| Crystal | Space group | Case | Method | Remark | Result |
|---|---|---|---|---|---|
| zinc-blende indium phosphide | F-43m | rhodium dopant on an indium site, net spin 2 μB at charge 0 and 3 μB at charge -1 | DD-r2SCAN + one-dimensional multiphonon theory with HSE06 coupling | the spin is unsure; such values missed their lab check badly, and real capture can be far faster | direct nonradiative multiphonon electron capture cross section at T = 300 K, initial charge state 0 1.3e-20 cm² |
| diamond cubic Si | Fd-3m | Ga on Si's site next to In on Si's site, net spin 1 μB at charge -1 and 0 μB at charge -2 | DD-r2SCAN + one-dimensional multiphonon theory with HSE06 coupling | the pair isn't bound at some charges; depends on where the coupling is taken; such values missed their lab check badly, and real capture can be far faster | direct nonradiative multiphonon electron capture cross section at T = 300 K, initial charge state -1 9e-19 cm² |
| BN | F-43m | Cr on B's site, net spin 2 μB at charge +1 and 3 μB at charge 0 | HISS + one-dimensional multiphonon theory with HSE06 coupling | the carrier changes its orbital on the way; other routes probably dominate; such values missed their lab check badly, and real capture can be far faster | direct MPE hole capture cross section at 300 K (initial charge 0) 2.6e-24 cm² |
| argutite (germanium dioxide) | - | cadmium dopant on a germanium site, net spin 1 μB at charge -1 and 0 μB at charge -2 | HISS + one-dimensional multiphonon theory with HSE06 coupling | from an extrapolated curve; other routes probably dominate; such values missed their lab check badly, and real capture can be far faster | direct MPE hole capture cross section at 300 K (initial charge -2) 5.6e-22 cm² |